{"compound": "HoVO₃", "space_group": "Pnma, orthorhombic", "method": "r2SCAN+U", "Gibbs free energy of OH adsorption [eV]": -0.73, "η_OER [V]": 1.71, "reaction free energy of the OH* → O* step [eV]": 0.28}
{"compound": "maricite-type AgMgVO₄", "method": "DFT-r2SCAN", "Gibbs free energy of OH adsorption [eV]": 1.07}
{"compound": "Sr₂GdOsO₆", "space_group": "C2/m, monoclinic", "method": "DFT-r2SCAN", "Gibbs free energy of OH adsorption [eV]": -0.38, "η_OER [V]": 1.39, "reaction free energy of the OH* → O* step [eV]": 0.70, "distance of the descriptor ΔG(*O) − ΔG(*OH) from 1.6 eV [eV]": 0.90}
{"compound": "FeO", "space_group": "C2/c", "system": "u: Fe 1.5", "method": "r2SCAN+U with 1.5 eV on Fe", "Gibbs free energy of OH adsorption [eV]": 0.34}
{"compound": "FePO4·H2O", "space_group": "C2/c", "method": "r2SCAN+U", "Gibbs free energy of OH adsorption [eV]": 2.50, "η_OER [V]": 1.27, "reaction free energy of the OH* → O* step [eV]": 2.29}
{"compound": "HfV₃O₉", "space_group": "Cc, monoclinic", "method": "r2SCAN+U", "Gibbs free energy of OH adsorption [eV]": -0.89}
{"compound": "rhombohedral copper(I) ferrite", "method": "r2SCAN+U", "Gibbs free energy of OH adsorption [eV]": 0.94, "η_OER [V]": 0.89, "reaction free energy of the OH* → O* step [eV]": 2.12}
{"compound": "LuWO4", "space_group": "P2/c", "method": "r2SCAN+U", "Gibbs free energy of OH adsorption [eV]": -0.33, "η_OER [V]": 2.13, "reaction free energy of the OH* → O* step [eV]": 0.03}